When a shorted capacitor of tetragonal (P4mm) PbTiO3 (001) on SrO-ended SrRuO3(001) and under Ir(001) (17 cation planes thick, ending in TiO2, cubic perovskite SrRuO3 and fcc Ir strained to fit the film, abrupt single-domain model, polarized away from the top interface) is calculated with r²SCAN+rVV10 (remark: not checked against measurements; carriers spilled into the film in r2SCAN+rVV10, so barriers and fields reflect a pinned band edge, not the interface), the out-of-plane polarization ratio P_mid-film/P_bulk is 86 %. When the Au(001)/P4mm-PbTiO₃(001)/Au(001) junction in short circuit (16 cation planes thick, ending in TiO2 below and PbO above, fcc Au strained to fit the film, abrupt single-domain model, polarized toward the top interface) is calculated with r²SCAN+rVV10 (remark: not checked against measurements; the electrode is strained by up to 5.7%), the out-of-plane polarization ratio P_mid-film/P_bulk is 84 %. When a short-circuited Mo(110)/ZrO₂(001)/Mo(110) capacitor with a polar Pca2_1 film (8 cation planes thick, bcc Mo strained to fit the film, abrupt single-domain model, polarization counted from cubic fluorite, with 1 O added for each outermost cation at its top interface, polarized away from the top interface) is calculated with r²SCAN+rVV10 (remark: not checked against measurements), the out-of-plane polarization ratio P_mid-film/P_bulk is 93 %. We ran r²SCAN+rVV10 on the Mo(110)/wz-Al₀.₆₇Sc₀.₃₃N(0001)/Mo(110) heterostructure under short-circuit conditions (8 cation planes thick, ordered alloy with zigzag chains of the rarer cation, at +2% biaxial strain, bcc Mo strained to fit the film, abrupt single-domain model) (remark: not checked against measurements; the electrode is strained by up to 5.7%) and found that its out-of-plane polarization ratio P_mid-film/P_bulk is 103 %. When a w-GaN(0001) capacitor with NiO₂-terminated LaNiO₃(001) electrodes under short-circuit boundary conditions (8 cation planes thick, cubic perovskite LaNiO3 strained to fit the film, single domain) is calculated with r²SCAN+rVV10 (remark: not checked against measurements; an electrode reconstructed; an interface reacted), the out-of-plane polarization ratio P_mid-film/P_bulk is 100 %. We ran r²SCAN+rVV10 on a short-circuited capacitor of wurtzite Al₀.₆₇Sc₀.₃₃N (0001) between a Pt(111) bottom electrode and an Au(111) top electrode (8 cation planes thick, ordered alloy with zigzag chains of the rarer cation, fcc Pt and fcc Au strained to fit the film, abrupt single-domain model, polarized toward the top interface) (remark: not checked against measurements) and found that its out-of-plane polarization ratio P_mid-film/P_bulk is 97 %. We ran r²SCAN+rVV10 on a slab of Pca2_1 Hf₀.₅Zr₀.₅O₂(111) in contact on both sides with the (111) surface of short-circuited rhodium electrodes (10 cation planes thick, ordered alloy, fcc Rh strained to fit the film, abrupt single-domain model, polarization counted from cubic fluorite) (remark: not checked against measurements) and found that its out-of-plane polarization ratio P_mid-film/P_bulk is 103 %.